When ordered Ga$_{0.25}$Al$_{0.75}$P$_{0.75}$Sb$_{0.25}$ (space group Amm2, No. 38) is calculated with MACE-MPA-0 (machine-learned potential), the elastic Debye temperature is 394.0 K.
When Na$_{8}$SeO$_{3}$ (space group Pm$\bar{3}$m, No. 221) is calculated with PET-OMAD-S (machine-learned potential), the elastic Debye temperature is 374.9 K.
We ran GGA-PBEsol on TiMoSb (space group I4mm, No. 107) and found that its elastic Debye temperature is 382.9 K.
When BaRaSe2 (space group Pmmn) (2 + 2 superlattice) is calculated with GGA-PBEsol, the elastic Debye temperature is 190.0 K.
When ordered Mg$_{0.5}$Zn$_{0.5}$Hf$_{2}$In$_{3}$ (space group C2/m, No. 12) is calculated with SevenNet-0 (machine-learned potential), the elastic Debye temperature is 156.2 K.
We ran GGA-PBEsol on Ta2WCo (space group Fm-3m) and found that its elastic Debye temperature is 330.3 K.
When Ti$_{4}$Ru$_{3}$Al (space group Pmmm, No. 47) is calculated with GGA-PBEsol, the elastic Debye temperature is 467.8 K.
When ordered Ta$_{0.25}$Nb$_{0.75}$Mo (space group Pmm2, No. 25) is calculated with GGA-PBEsol, the elastic Debye temperature is 250.3 K.
We ran MACE-MPA-0 (machine-learned potential) on Ca$_{2}$WO$_{5}$ (space group C2/c, No. 15) and found that its elastic Debye temperature is 442.7 K.
We ran GGA-PBEsol on PdBaAs (space group P$\bar{6}$m2, No. 187) and found that its elastic Debye temperature is 221.2 K.
We ran GGA-PBEsol on Mo8NbW (space group P-1) and found that its elastic Debye temperature is 443.7 K.
We ran GGA-PBEsol on SnSi4C5 (space group I-4m2) and found that its elastic Debye temperature is 881.1 K.
We ran GGA-PBEsol on Pb$_{2}$IrBiO$_{6}$ (space group R$\bar{3}$, No. 148) and found that its elastic Debye temperature is 277.3 K.
When LiLuC$_{2}$O$_{6}$ (space group R$\bar{3}$, No. 148) is calculated with GGA-PBEsol, the elastic Debye temperature is 396.3 K.
When ordered Ga$_{0.5}$In$_{0.5}$AlO$_{3}$ (space group P$\bar{3}$m1, No. 164) is calculated with GGA-PBEsol, the elastic Debye temperature is 638.5 K.
When Sc$_{2}$NO (space group R$\bar{3}$m, No. 166) is calculated with GGA-PBEsol, the elastic Debye temperature is 834.9 K.
When TiNiAl$_{2}$ (space group P4/mmm, No. 123) is calculated with GGA-PBEsol, the elastic Debye temperature is 564.7 K.
When B$_{3}$P$_{2}$N (space group P3m1, No. 156) is calculated with GGA-PBEsol, the elastic Debye temperature is 1047 K and the hole mass (harmonic mean over directions) is 0.381 m_e.
We ran GGA-PBEsol on InGa$_{4}$N$_{2}$As$_{3}$ (space group R3m, No. 160) and found that its elastic Debye temperature is 327.5 K.
We ran HSE on ScRuGa (space group Cmcm, No. 63) and found that its elastic Debye temperature is 387.4 K.
We ran GGA-PBEsol on SrPtSi$_{2}$ (space group R$\bar{3}$m, No. 166) and found that its elastic Debye temperature is 258.3 K.
When CdSb$_{2}$PbO$_{6}$ (space group R3, No. 146) is calculated with GGA-PBEsol, the elastic Debye temperature is 188.7 K.
When ScZn3InO6 (space group R3m) is calculated with GGA-PBEsol, the elastic Debye temperature is 431.6 K.
When ordered Mg$_{0.25}$Hg$_{0.5}$Zn$_{0.25}$O (space group Cm, No. 8) is calculated with MACE-MPA-0 (machine-learned potential), the elastic Debye temperature is 238.2 K.